First-principles data

Q: What does r2SCAN-D4//ωB97X-D3(BJ) give for gas-phase negative ion formation via e⁻ + SnCl2(OH)2 → SnCl(OH)2 + Cl⁻ (remark: not checked against measurements)?
A: The thermochemical threshold at 0 K is -0.01 eV.